bilayer of a-SiO₂ on top of a-InGaZnO₄, Zn atom (bonded to 5 O at 1.99 to 2.18 Å; 2.0 Å into the amorphous InGaZnO4 from the interface) in a stack / HSE06 hybrid DFT (remark: one small model of the interface) / net charge on Zn from ground-state IAO population analysis 1.54 e